Calculated properties

## Pt6ZnAl in No. 123
GGA-PBEsol results
theoretical energy gap: 0.00 eV

## PbSiGe2 in No. 115, O_i⁰ defect, 32-atom supercell, referenced to the pure elements
SevenNet-l3i5 (machine-learned potential) results
defect formation enthalpy ΔHf: -2.12 eV

## Ca4SiGe in P4/mmm, (101) surface, 8.2 Å film
GGA-PBEsol results
ionization potential: 2.87 eV

## GeSi5N8 in No. 6, V_N⁰ defect (site 7 of 8), 28-site supercell
GGA-PBEsol results
avg. 1NN radial relaxation around the defect (+ outward, − inward): -0.082 angstrom
largest displacement of a host atom: 0.140 angstrom

## Th2N2BrCl in No. 11, Te_Br defect, 1/4 substitution
MACE-MPA-0 (machine-learned potential) results
substitution energy: 1.45 eV

## Cd2HgZn3Te6 in No. 156, V_Cd⁰ defect (site 2 of 2), 36-site supercell
GGA-PBEsol results
remark: doubtful
cell spin magnetic moment: 0.473 Bohr magnetons
largest local spin magnetic moment μ_spin: 0.066 Bohr magnetons

## Fe2PtNi in Pmmm, (110) surface, 8.5 Å film
WC results
remark: doubtful: it includes the strain energy of another functional's geometry
surface energy σ: 2.20 J/m2

## W2Ag in Fmmm, (001) surface, 13.9 Å film
WC results
theoretical energy gap: 0.00 eV

## wurtzite AlP in P63mc, (11-20) surface, 5.8 Å film
PBEsol+D3(BJ) results
ionization potential: 5.61 eV

## BiSbSTe2, As_Te defect (next to 3 Sb) in a sheet, x_As = 7.14%
HSE results
remark: doubtful: the k-mesh, or the interpolation on it, may be too coarse
electron affinity: 5.39 eV

## cubic SrF2 in Fm-3m, (111) surface, 9.9 Å film
HSE06@PBE results
theoretical Eg^dir: 8.449 eV

## CoFe in Cmmm
DFT-LDA results
mean density of states in a window of roughly ±0.2 eV centred on EF: 0.862 states/eV per atom
average electron speed at the Fermi level: 3.679 10⁵ m/s
spin polarization P close to the Fermi level: -65.23 %
largest local spin magnetic moment μ_spin: 2.703 Bohr magnetons
expt.: CoFe (ordered CsCl type, Pm-3m): ordered moment 3.05 μB (for Fe, approximate)